Computed values

Formula & Symmetry & System & Method & Remark & Result \\
\hline
alpha-Al$_2$O$_3$ & R$\bar{3}$c & vanadium-for-Al substitution, charge -1, spin 3/2, about C3 symmetry, nucleus: O with 3 Al at 1.80 to 1.92 Å and 1 V at 2.03 Å, 2.03 Å from the atom with the most spin, mean of 3 alike & DD-PBE0 on HSE06 geometries & - & isotropic hyperfine parameter a for ¹⁷O 1.80 MHz; anisotropic ¹⁷O hyperfine coupling constant b (A∥ = a + 2b) 0.79 MHz; ¹⁷O quadrupole coupling constant 2.17 MHz; spin-up minus spin-down electron count in the atom's Voronoi cell 0.054 electrons \\
HfZrO$_4$ & Pc & Co-for-Hf substitution, polar orthorhombic phase, Hf and Zr in alternate (001) planes, charge +1, spin 1, about C1 symmetry, nucleus: O with 1 Co at 1.94 Å, 1 Hf at 2.07 Å and 1 Zr at 2.20 Å, 1.94 Å from the atom with the most spin & DFT-HSE06 & a lower, rearranged state exists; the ground state is unsure & isotropic hyperfine parameter a for ¹⁷O -8.14 MHz; anisotropic ¹⁷O hyperfine coupling constant b (A∥ = a + 2b) -7.67 MHz; ¹⁷O quadrupole coupling constant -6.54 MHz; electric field gradient asymmetry parameter 0.31; spin-up minus spin-down electron count in the atom's Voronoi cell 0.024 electrons; l = 0 projected spin population in the atom's PAW sphere 0.002 electrons \\